perovskite BaTiO3 with 6 Ca for Ba and 6 Hf for Ti in 8 formula units, one quasi-random cell, stress-free by DFT-LDA (remark: not checked against measurements; the perovskite cell's tilts and polarity may come from its cation order) → formation energy relative to 0.25 perovskite BaTiO3 + 0.75 perovskite CaHfO3 151.7 meV per formula unit